First-principles data

TiAgAl2 [P4/mmm], at 3 GPa; EAM (force field) (remark: doubtful: it relaxed to a cell whose proportions differ from the given one's by over 8%); lowest optical phonon at the zone centre (negative if imaginary) 128.8 cm⁻¹
tantalum titanium silicide (TaTiSi2) [Cmmm, no. 65], +1.6% biaxial strain in the (010) plane, other dimensions held; PET-OMAD-S (machine-learned potential); lowest optical phonon at the zone centre (negative if imaginary) -60.29 cm⁻¹